Calculated properties

crystal; system; theory; remark; surface stress component parallel to the 5.08 Å lattice vector (positive = tensile) [N/m]; surface stress f⊥ (perpendicular to the 5.08 Å cell edge, positive for tension) [N/m]; absolute shear surface stress along the 5.08 Å lattice vector [N/m]
isolated slab with 6 metal-atom layers built from bulk ferroelectric Pca21 ZrO2 in the (010) orientation; polar axis: c, adsorbed H2O: 1 per face, cell area: 27 Å²; r2SCAN+rVV10; not checked against measurements; -2.59; 0.90; 0.00